Calculated properties

formula & symmetry & system & functional & remark & result & experiment \\
\hline
BaSrNbZrO6 & Pmmm & - & LAK & - & density of states within about 0.2 eV of the Fermi energy 0.265 states/eV per atom & - \\
KLaO6Ta2 & No. 123 & on the lattice of KLaV2O6 & DFT-r2SCAN & - & density of states within about 0.2 eV of the Fermi energy 0.247 states/eV per atom & - \\
Rh3Cu & Pmmm & on the lattice of Pt3Cu & DFT-PBEsol & - & density of states within about 0.2 eV of the Fermi energy 1.472 states/eV per atom; average band velocity magnitude at E_F 2.561 10⁵ m/s & - \\
NbTa3Si4 & Pmmm & - & DFT-r2SCAN & - & density of states within about 0.2 eV of the Fermi energy 0.370 states/eV per atom & - \\
SSe5Ti3 & - & atomically thin sheet, +0.5% biaxial strain in its plane & revPBE & - & density of states within about 0.2 eV of the Fermi energy 0.232 states/eV per atom & - \\
L12 NbRu3 & Pm-3m & - & TPSS & - & density of states within about 0.2 eV of the Fermi energy 1.123 states/eV per atom; average band velocity magnitude at E_F 4.860 10⁵ m/s & - \\
L11 CuPt & - & +1% biaxial strain in the (0001) plane & DFT-PBE & doubtful & density of states within about 0.2 eV of the Fermi energy 0.460 states/eV per atom & - \\
Co2Fe2Pt & No. 107 & - & rSCAN & - & density of states within about 0.2 eV of the Fermi energy 0.475 states/eV per atom; spin polarisation of the electronic states near the Fermi level -45.63 %; largest local magnetic moment (spin contribution) 3.035 Bohr magnetons & - \\
BiBrHg2 & No. 156 & - & PBE+SOC & - & density of states within about 0.2 eV of the Fermi energy 0.442 states/eV per atom; average band velocity magnitude at E_F 3.919 10⁵ m/s & - \\
Al2NP & No. 156 & - & PBE+D3(BJ) & - & density of states within about 0.2 eV of the Fermi energy 0.260 states/eV per atom & - \\
GaO2Sn & No. 166 & at 7.5 GPa & DFT-PBE & - & density of states within about 0.2 eV of the Fermi energy 0.105 states/eV per atom & - \\
ordered Hf0.4Zr0.6C & No. 166 & -1.5% uniaxial strain along [1-100], other dimensions held & DFT-PBEsol & - & density of states within about 0.2 eV of the Fermi energy 0.148 states/eV per atom; strain energy per atom 4.417 meV/atom; uniaxial stress σ (positive in tension) -7.443 GPa & - \\
fluorite-type CoSi2 & No. 225 & -1.5% biaxial strain in the (111) plane & DFT-r2SCAN & - & density of states within about 0.2 eV of the Fermi energy 0.316 states/eV per atom; average band velocity magnitude at E_F 7.942 10⁵ m/s; average of the two in-plane principal stresses (tension taken as positive) -5.662 GPa & - \\
CHfNTi & No. 160 & on the lattice of HfZrCN & DFT-PBEsol & - & density of states within about 0.2 eV of the Fermi energy 0.348 states/eV per atom; average band velocity magnitude at E_F 5.771 10⁵ m/s & - \\
AsCoPdSb & No. 25 & -1.2% biaxial strain in the (001) plane & DFT-PBEsol & - & density of states within about 0.2 eV of the Fermi energy 0.557 states/eV per atom; strain energy per atom 2.614 meV/atom; average of the two in-plane principal stresses (tension taken as positive) -2.037 GPa & - \\
bcc K & - & - & PBEsol+SOC & - & density of states within about 0.2 eV of the Fermi energy 0.736 states/eV per atom; average band velocity magnitude at E_F 8.364 10⁵ m/s & - \\
Co3PbSi2Ti3 & No. 189 & - & DFT-r2SCAN & - & density of states within about 0.2 eV of the Fermi energy 0.724 states/eV per atom & - \\
Te2W & - & atomically thin sheet & DFT-PBEsol & - & density of states within about 0.2 eV of the Fermi energy 0.169 states/eV per atom & - \\
ordered Mg0.75Zn0.25Te & No. 221 & - & DFT (LDA) & doubtful & density of states within about 0.2 eV of the Fermi energy 0.208 states/eV per atom & - \\
AuCuSn2 & P-3m1 & +3.6% uniaxial strain along [0001], other dimensions held & DFT-PBE & - & density of states within about 0.2 eV of the Fermi energy 0.340 states/eV per atom; average band velocity magnitude at E_F 11.36 10⁵ m/s & - \\
NiRuSi2 & No. 123 & - & AM05 & - & density of states within about 0.2 eV of the Fermi energy 0.338 states/eV per atom & - \\
AsGa2Li2Sn & No. 156 & - & DFT-PBEsol & - & density of states within about 0.2 eV of the Fermi energy 0.292 states/eV per atom & - \\
Al3CuHf2 & No. 8 & -1% biaxial strain in the (001) plane & DFT-PBE & - & density of states within about 0.2 eV of the Fermi energy 0.366 states/eV per atom & - \\
cubic NiO & - & -1.5% biaxial strain in the (001) plane & rev-vdW-DF2 & not the ground state & density of states within about 0.2 eV of the Fermi energy 0.905 states/eV per atom; average band velocity magnitude at E_F 3.566 10⁵ m/s; spin polarisation of the electronic states near the Fermi level -20.19 %; largest local magnetic moment (spin contribution) 0.906 Bohr magnetons; strain energy per atom 2.206 meV/atom; average of the two in-plane principal stresses (tension taken as positive) -3.467 GPa & unstrained NiO (Fm-3m): ordered moment 1.77 μB (for Ni) \\